Compound; Space group; Functional; Calculated band gap [eV]
orthorhombic ordered Hg0.5Zn0.5F2; #65; HSE06@PBE; 3.46